First-principles data

| Compound | Space group | System | Functional | Cell length a [Å] | Mean dopant–neighbour distance over the 4 closest atoms [Å] | Change in average atomic volume [%] |
|---|---|---|---|---|---|---|
| CrCu₃Se₄ | #215 | Fe_Cr, 1/4 substitution | r²SCAN | 5.579 | 2.386 | -0.900 |